Computed values

crystal, symmetry, theory, result
nickel palladium germanide (NiPd₂Ge₄), R3̄m, r²SCAN, plasma frequency 6.23 eV; root-mean-square Fermi velocity 8.53 ×10⁵ m/s; resistivity–mean free path product (ρλ) 11.1 ×10⁻¹⁶ Ω m²; smallest principal plasma frequency 4.30 eV; maximum plasma energy ħω_p 7.00 eV; product of resistivity and electron mean free path along the most favourable axis 8.84 ×10⁻¹⁶ Ω m²
plutonium iron silicide (PuFe₂Si₂), C2/m, r²SCAN, plasma frequency 2.28 eV; root-mean-square Fermi velocity 1.92 ×10⁵ m/s; resistivity–mean free path product (ρλ) 19.9 ×10⁻¹⁶ Ω m²; smallest principal plasma frequency 2.00 eV; maximum plasma energy ħω_p 2.55 eV; product of resistivity and electron mean free path along the most favourable axis 16.6 ×10⁻¹⁶ Ω m²
Ba₂Mg₃Pt₂ intermetallic, C2/m, r²SCAN, plasma frequency 3.16 eV; root-mean-square Fermi velocity 4.74 ×10⁵ m/s; resistivity–mean free path product (ρλ) 25.1 ×10⁻¹⁶ Ω m²; smallest principal plasma frequency 2.66 eV; maximum plasma energy ħω_p 3.51 eV; product of resistivity and electron mean free path along the most favourable axis 22.2 ×10⁻¹⁶ Ω m²
Sc₃Pd intermetallic, Pnma, r²SCAN, plasma frequency 1.94 eV; root-mean-square Fermi velocity 1.62 ×10⁵ m/s; resistivity–mean free path product (ρλ) 23.3 ×10⁻¹⁶ Ω m²; smallest principal plasma frequency 1.80 eV; maximum plasma energy ħω_p 2.08 eV; product of resistivity and electron mean free path along the most favourable axis 18.9 ×10⁻¹⁶ Ω m²
YCu₈Al₄ intermetallic, I4/mmm, r²SCAN, plasma frequency 4.74 eV; root-mean-square Fermi velocity 5.85 ×10⁵ m/s; resistivity–mean free path product (ρλ) 13.6 ×10⁻¹⁶ Ω m²; smallest principal plasma frequency 4.65 eV; maximum plasma energy ħω_p 4.93 eV; product of resistivity and electron mean free path along the most favourable axis 12.4 ×10⁻¹⁶ Ω m²
Mg₄GaAl intermetallic, Amm2, r²SCAN, plasma frequency 7.61 eV; root-mean-square Fermi velocity 11.0 ×10⁵ m/s; resistivity–mean free path product (ρλ) 9.78 ×10⁻¹⁶ Ω m²; smallest principal plasma frequency 7.38 eV; maximum plasma energy ħω_p 7.73 eV; product of resistivity and electron mean free path along the most favourable axis 9.48 ×10⁻¹⁶ Ω m²
Y₂Rh₅Ge₂Bi, P4/mbm, r²SCAN, plasma frequency 3.47 eV; root-mean-square Fermi velocity 3.47 ×10⁵ m/s; resistivity–mean free path product (ρλ) 16.9 ×10⁻¹⁶ Ω m²; smallest principal plasma frequency 2.21 eV; maximum plasma energy ħω_p 5.13 eV; product of resistivity and electron mean free path along the most favourable axis 8.68 ×10⁻¹⁶ Ω m²
ScIrPdSn intermetallic, F4̄3m, r²SCAN, plasma frequency 5.29 eV; root-mean-square Fermi velocity 5.53 ×10⁵ m/s; resistivity–mean free path product (ρλ) 10.5 ×10⁻¹⁶ Ω m²
titanium platinum oxide (Ti₃PtO), I4/mcm, r²SCAN, plasma frequency 3.05 eV; root-mean-square Fermi velocity 2.64 ×10⁵ m/s; resistivity–mean free path product (ρλ) 15.4 ×10⁻¹⁶ Ω m²; smallest principal plasma frequency 2.56 eV; maximum plasma energy ħω_p 3.85 eV; product of resistivity and electron mean free path along the most favourable axis 10.5 ×10⁻¹⁶ Ω m²
Fe2CoRh, P4/mmm, r²SCAN, plasma frequency 6.26 eV; root-mean-square Fermi velocity 5.42 ×10⁵ m/s; resistivity–mean free path product (ρλ) 8.88 ×10⁻¹⁶ Ω m²; smallest principal plasma frequency 5.97 eV; maximum plasma energy ħω_p 6.40 eV; product of resistivity and electron mean free path along the most favourable axis 8.85 ×10⁻¹⁶ Ω m²
Rb4PaNp3Te8, R-3m, r²SCAN+rVV10, plasma frequency 0.64 eV; root-mean-square Fermi velocity 1.70 ×10⁵ m/s; resistivity–mean free path product (ρλ) 218 ×10⁻¹⁶ Ω m²; smallest principal plasma frequency 0.54 eV; maximum plasma energy ħω_p 0.69 eV; product of resistivity and electron mean free path along the most favourable axis 191 ×10⁻¹⁶ Ω m²
hafnium cobalt antimonide (Hf₂CoSb), P2₁/m, r²SCAN, plasma frequency 2.44 eV; root-mean-square Fermi velocity 2.96 ×10⁵ m/s; resistivity–mean free path product (ρλ) 26.0 ×10⁻¹⁶ Ω m²; smallest principal plasma frequency 2.10 eV; maximum plasma energy ħω_p 2.61 eV; product of resistivity and electron mean free path along the most favourable axis 22.9 ×10⁻¹⁶ Ω m²